compound; symmetry; case; theory; remark; result; expt.
Hf2AsO2Cl; P21; -; MACE-MPA-0+D3(BJ) (machine-learned potential); -; "VRH shear modulus G 45.05 GPa; isotropic Young's modulus in the Voigt–Reuss–Hill (VRH) scheme 120.6 GPa; Poisson's ratio νH in the Hill approximation 0.338; longitudinal wave velocity of the polycrystalline aggregate 4.568 km s⁻¹; polycrystalline transverse sound velocity 2.260 km s⁻¹; θD from elastic constants 301.8 K"; -
Ir; -; (110) face, 6.8 Å thick film; GGA-PBE; -; electronic density of states near the Fermi level (within about 0.2 eV) 1.565 states/eV per atom; -
LaZnO₂; P4/mmm, No. 123; -; DFT-LDA; -; electronic density of states near the Fermi level (within about 0.4 eV) 0.262 states/eV per atom; -
ordered Sc₀.₅In₀.₅N; R-3m, No. 166; (11-20) face, 11.5 Å thick film; DFT-LDA; doubtful: it includes the strain energy of another functional's geometry; surface energy γ 2.4 J m⁻²; -
Sc₂GaN₃; I4/mmm, No. 139; (001) face, 6.6 Å thick film; MACE-MPA-0 (machine-learned potential); -; surface energy γ 1.1 J m⁻²; -
AgFeAs; P4/nmm; -; GGA-PBEsol; -; "cell parameter a 3.838 Å; c 6.006 Å"; -
Ni₂CuSn; Amm2, No. 38; substitutional Ge impurity at the Sn site (site 1 of 2), 1/8 substitution; GGA-PBE; -; "cell parameter a 4.280 Å; b-axis lattice constant 5.328 Å; c 9.313 Å; doped-site bond distance d_avg, averaged over the 12 nearest neighbours 2.610 Å; ΔV_atom/V_atom -1.395 %"; -
ordered AlTa₀.₅Nb₀.₅N₂O; P1, No. 1; substitutional C impurity at the N site (site 2 of 4), 25% C substitution; HSE06@PBE; doubtful; calculated largest gap near EF 2.145 eV; -
ordered NbS₀.₅Se₁.₅; P3m1, No. 156; substitutional As impurity at the S site, 1/4 substitution; optB88-vdW; -; electronic density of states near the Fermi level (within about 0.4 eV) 0.665 states/eV per atom; -
ordered Sn₀.₅Ge₀.₅S; Pmc2₁, No. 26; 2D sheet, thickness of 3 layers; HSE06@PBE; -; calculated bandgap energy 1.3 eV; -
θ-Al₂Cu; I4/mcm, No. 140; substitutional Pt impurity at the Cu site, 1/8 substitution; GGA-PBE; -; electronic density of states near the Fermi level (within about 0.4 eV) 0.355 states/eV per atom; -
KI; Pm-3m; (110) surface, 12.3 Å film; HSEsol; -; calculated bandgap energy 3.9 eV; bulk KI (B1 (NaCl-type), Fm-3m): band gap 6.2 eV
ordered Ga₀.₅Sc₀.₅N; P-4m2, No. 115; neutral Ga-site vacancy, 32-site supercell; r²SCAN; -; "calculated largest gap near EF 1.743 eV; calculated HOMO-LUMO gap 0.503 eV"; -
δ3-MoN; -; substitutional W impurity at the Mo site (site 1 of 2), 1/16 substitution; GGA-PBEsol; -; electronic density of states near the Fermi level (within about 0.4 eV) 0.401 states/eV per atom; -
Cu₆Br₂FI₃; P31m, No. 157; -; GFN1-xTB (tight binding); doubtful; harmonic average of the effective mass of holes over crystal directions 1.179 m₀; -
GeC; P63/mmc; sheet, 2 layers; HSE; -; ionization potential (IP) 5.3 eV; -
Na2TaNbO6; R3; -; GGA-PBEsol; -; conduction-band effective mass 0.61 m₀; -
ordered GeS₀.₂₅Se₀.₇₅; -; substitutional P impurity at the S site in a sheet, 1/4 substitution; GGA-PBEsol; -; "cell parameter a 3.873 Å; b-axis lattice constant 8.008 Å; out-of-plane distance between the outermost atoms 2.737 Å; doped-site bond distance d_avg, averaged over the 3 nearest neighbours 2.527 Å; relative variation of the area per atom -1.483 %"; -
InGa3Se4; -; Zn substituting for In in a sheet, 1 in 4; r²SCAN+rVV10; -; "total spin magnetic moment of the cell 1 μ_B; maximum spin magnetic moment on a single atom 0.103 μ_B"; -
Cd₂ZnTe₃; Imm2, No. 44; (010) face, 20.2 Å thick film; GGA-PBEsol; -; conduction band minimum below the vacuum level 4.0 eV; -
Fe₅Ni₂; C2/m, No. 12; -; GGA-PBE; -; "electronic density of states near the Fermi level (within about 0.2 eV) 0.911 states/eV per atom; spin polarization near the Fermi level -35.85 %; maximum spin magnetic moment on a single atom 2.436 μ_B"; -
MgSc₃Ag₄; Im-3m, No. 229; -; GGA-PBE; doubtful: the average over energy may be far from the value at the Fermi level itself, and can even change the other way; electronic density of states near the Fermi level (within about 0.4 eV) 0.870 states/eV per atom; -
TiVGe₂Si₂; C2, No. 5; -; GGA-PBEsol; -; V/N 14 Å³ per atom; -
MgGeN2; P3m1; Ga substituting for Ge, 1 in 9; GGA-PBEsol; doubtful: the moment doesn't fit the electron count, so bands are partly filled on this k-mesh; "total spin magnetic moment of the cell 0.850 μ_B; maximum spin magnetic moment on a single atom 0.217 μ_B"; -
ordered Hf₀.₅Zr₀.₂₅Ti₀.₂₅O₂; Pm, No. 6; neutral Ti self-interstitial, 24-site supercell; GGA-PBEsol; -; greatest distance moved by any host atom 0.203 Å; -
fct CoPt; -; (101) face, 10.9 Å thick film; WC; -; magnetic moment per atom 1.2 Bohr magnetons per atom; -
Sc3CuRu2; P-3m1; -; GGA-PBE; -; V/N 17 Å³ per atom; -
InBP2; R3m; (11-20) surface, 7.3 Å film; r²SCAN; -; conduction band minimum below the vacuum level 4.4 eV; -
ordered NaCl₀.₅Br₀.₅; R-3m, No. 166; -; DFT-LDA; -; E_f -1.9 eV/atom; -
ordered InP₀.₅Sb₀.₅; P3m1, No. 156; substitutional Te impurity at the Sb site, 1/9 substitution; PBE+D3; doubtful: it includes the strain energy of another functional's geometry; energy of substitution -0.2 eV; -
Bi₂Te₂Se; R3m, No. 160; neutral Te-on-Se antisite defect, 35-site supercell; PBE+D3(BJ); -; "average outward relaxation of the first-neighbor shell around the defect 0.077 Å; greatest distance moved by any host atom 0.078 Å"; -
Sc₃C₂F; P-3m1, No. 164; (11-20) face, 6.6 Å thick film; rSCAN; -; conduction band minimum below the vacuum level 2.5 eV; -